Computed values

BiGaNi₂Hf₂ (space group P4̄m2) by HSE06 → heat of formation -0.57 eV/atom
Al₂Ga₂NAs₃ (space group P4̄m2) by HSE06 (remark: doubtful: it includes the strain energy of another functional's geometry) → heat of formation -0.36 eV/atom
AgRaSF (space group P4/nmm) by r²SCAN → heat of formation -2.21 eV/atom
Sn₂CuMgSb₄ (space group I4̄) by PET-OMAD-S (machine-learned potential) → heat of formation 0.03 eV/atom
CuCoMg₂N₂ (space group Pmmm) by PET-OMat-S (machine-learned potential) → heat of formation -0.27 eV/atom
BiTaO4 (space group Pnna) by MACE-MPA-0 (machine-learned potential) → heat of formation -2.42 eV/atom
CoLaSb (space group I4₁md) by OFR2 → heat of formation -0.67 eV/atom
CaH2S2 (space group P-3m1) by rVV10 → heat of formation -1.03 eV/atom
Pt₂MoW (space group P4/mmm) by SevenNet-l3i5 (machine-learned potential) → heat of formation -0.25 eV/atom
Hf₂OF₅ (space group Immm) by r²SCAN (remark: doubtful: two programs disagree under PBEsol) → heat of formation -3.77 eV/atom
Al₂Tl₄MgCa₂ (space group P1̄), P1̄ atomic arrangement with 67% mixed pairs by PBEsol → heat of formation -0.17 eV/atom
Ni₇Rh (space group Fm3̄m) by r2SCAN-L (remark: doubtful: it includes the strain energy of another functional's geometry) → heat of formation 0.02 eV/atom